Calculated properties

At the r2SCAN+U+V (U and V by linear response) level, Cl10 Cs4 Ti3 in Cmce (element: Ti) shows an E_g (r2SCAN+U+V) of 4.19 eV.